HfMo3O8 in P63mc (compare: mixture) was studied in RPBE against the same mixture relaxed again, where its RPBE reaction energy for formation from the competing phases equals 64 meV/atom.